Relaxed structures from a DFT study of these cases:
- bulk wurtzite Al0.86B0.14N; ordered alloy with zigzag chains of the rarer cation, stress-free
- bulk NiAs-type WN; stress-free
- a shorted capacitor of wurtzite Al0.86B0.14N (0001) between W-ended WN(0001) electrodes; 8 cation planes thick, ordered alloy with zigzag chains of the rarer cation, NiAs-type WN strained to fit the film, single domain

They can include metastable forms, forms that only their symmetry keeps from distorting, and reference structures, such as a clean host or a free molecule. Many lattices were held, and may come from another functional. Learned potentials proposed many of the starting structures, and made any amorphous part.

A periodic stack of film and electrode (48 Al, 8 B, 92 N and 45 W atoms), relaxed in r2SCAN+rVV10 with its third lattice vector free:
193
Lattice="8.0151 0 0 -4.021 6.9563 0 -0.7587 4.1441 34.5093" pbc="T T T"
Al 2.26 1.924 0.016
Al -1.301 5.975 0.022
B 0.247 0.362 0.285
N 4.474 3.945 1.795
N 1.705 4.985 1.825
N -3.797 7.012 1.774
N 5.184 0.939 1.872
N -0.643 2.982 1.873
N -1.32 6.07 1.928
N 2.22 1.767 1.954
Al 6.931 1.283 2.442
Al 3.969 2.241 2.419
Al 1.129 3.26 2.387
Al -1.805 4.308 2.418
Al 3.452 5.372 2.397
Al 0.483 6.277 2.442
B 1.674 0.307 2.453
N -2.506 7.224 4.103
N 7.019 1.155 4.332
N 3.998 2.285 4.297
N 1.18 3.325 4.275
N -1.758 4.253 4.293
N 3.482 5.495 4.302
N 0.485 6.283 4.307
Al 2.227 1.881 4.808
Al -0.552 2.938 4.84
Al 1.723 5.01 4.848
Al -1.283 5.973 4.831
B 4.05 6.955 4.802
Al 5.202 0.956 4.858
Al 4.52 3.991 4.857
N 4.185 6.977 6.496
N 5.204 0.96 6.723
N 2.202 1.748 6.72
N -0.586 2.998 6.709
N 4.491 3.934 6.721
N 1.705 4.969 6.718
N -1.338 6.087 6.732
Al 6.974 1.27 7.242
Al 3.461 5.382 7.25
B -2.383 7.247 7.205
Al 3.958 2.229 7.264
Al 1.164 3.255 7.261
Al -1.783 4.315 7.265
Al 0.479 6.287 7.265
N -2.523 7.219 8.919
N 7.022 1.154 9.148
N 3.978 2.269 9.135
N 1.191 3.308 9.127
N -1.745 4.246 9.13
N 0.476 6.279 9.13
N 3.479 5.495 9.152
B 4.045 6.951 9.624
Al 2.221 1.865 9.669
Al -0.545 2.931 9.681
Al 4.521 3.979 9.68
Al 1.715 5.009 9.68
Al -1.287 5.97 9.666
Al 1.179 7.906 9.679
N 4.183 6.976 11.332
N -0.584 3.001 11.546
N 4.496 3.924 11.547
N 1.183 7.911 11.546
N 2.204 1.751 11.578
N 1.696 4.966 11.551
N -1.332 6.085 11.575
B -2.368 7.248 12.011
Al 3.976 2.227 12.124
Al 1.154 3.27 12.139
Al -1.788 4.302 12.128
Al 3.448 5.351 12.058
Al 0.494 6.289 12.134
Al 2.936 8.245 12.055
N -2.545 7.211 13.721
N 4.003 2.271 13.988
N 1.184 3.34 14.007
N -1.749 4.21 13.989
N 3.48 5.519 14.001
N 0.49 6.285 13.998
N 3.017 8.088 13.992
B 3.994 6.939 14.053
Al 2.237 1.903 14.492
Al -1.274 5.93 14.494
Al -0.536 2.926 14.649
Al 4.532 3.974 14.637
Al 1.167 7.898 14.646
Al 1.697 5.025 14.68
N -1.351 6.094 16.362
N -1.811 8.697 16.362
N -0.626 3.019 16.503
N 4.441 3.915 16.483
B -2.273 7.27 16.516
N 1.165 7.899 16.508
N 1.647 4.962 16.57
N 4.286 7.022 16.767
Al 3.925 2.208 17.229
Al 1.127 3.197 17.227
Al 6.152 4.328 17.215
Al 0.409 6.305 17.235
Al 3.396 5.288 17.261
Al 2.84 8.332 17.269
W -3.095 7.16 18.727
W 2.452 2.592 19.814
W -0.313 7.303 19.84
W -0.143 2.601 19.863
W 5.15 2.668 19.904
W -1.57 5.016 19.867
W 1.13 4.994 19.871
W 3.852 5.053 19.933
W 2.529 7.329 19.906
N -0.194 4.214 21.289
N 2.458 4.202 21.305
N 5.156 4.212 21.342
N 1.122 6.522 21.299
N 2.468 8.85 21.331
N -0.23 8.852 21.311
N -1.525 6.534 21.38
N 3.78 6.524 21.405
N -2.889 8.875 21.362
W -2.874 7.321 22.756
W -0.193 7.322 22.844
W -1.546 9.635 22.838
W -1.533 4.998 22.855
W 1.133 4.989 22.856
W 3.808 4.983 22.871
W 2.46 7.314 22.867
W -4.223 9.642 22.851
W 1.126 9.633 22.887
N 1.139 3.456 24.348
N -0.198 5.778 24.345
N 2.471 5.77 24.345
N 5.142 5.773 24.336
N -1.535 8.093 24.338
N 3.8 8.095 24.338
N 3.809 3.453 24.366
N 6.48 3.458 24.366
N 1.131 8.093 24.375
W -2.872 7.314 25.82
W -4.214 9.634 25.846
W -1.543 9.634 25.847
W -1.539 5 25.859
W 1.135 4.997 25.87
W 3.806 4.999 25.863
W -0.205 7.315 25.857
W 2.467 7.315 25.863
W 1.127 9.635 25.87
N -0.203 4.224 27.378
N 2.467 4.219 27.38
N 5.14 4.226 27.382
N -1.538 6.542 27.38
N 1.13 6.533 27.381
N 3.807 6.539 27.378
N -2.881 8.855 27.371
N -0.205 8.852 27.382
N 2.459 8.857 27.376
W 5.135 7.309 28.84
W 3.803 9.633 28.835
W 1.136 4.989 28.878
W 3.801 4.993 28.877
W 6.473 5.001 28.881
W -0.196 7.308 28.871
W 2.473 7.313 28.876
W -1.54 9.627 28.857
W 1.123 9.64 28.861
N -0.208 5.77 30.442
N 2.446 5.77 30.437
N 5.121 5.791 30.446
N -1.49 8.092 30.424
N 1.177 8.1 30.422
N 3.802 8.087 30.391
N -2.874 10.381 30.404
N -0.222 10.427 30.421
N 2.461 10.454 30.422
W 5.207 7.398 31.81
W 3.719 9.63 31.79
W 1.151 9.683 31.836
W 1.055 4.89 31.875
W 3.729 4.994 31.903
W 6.414 5.09 31.931
W -0.072 7.299 31.894
W 2.542 7.285 31.894
W -1.496 9.591 31.881
N 2.489 9.027 33.481
N -0.29 10.368 33.805
N 3.277 6.294 33.917
N -2.536 8.413 33.882
N 0.754 4.467 34.066
N 0.282 7.359 34.08
N 6.338 5.105 34.166
Al 3.746 8.039 34.407
Al 4.513 4.992 34.5
Al -1.421 6.994 34.452
Al 0.88 9.016 34.453
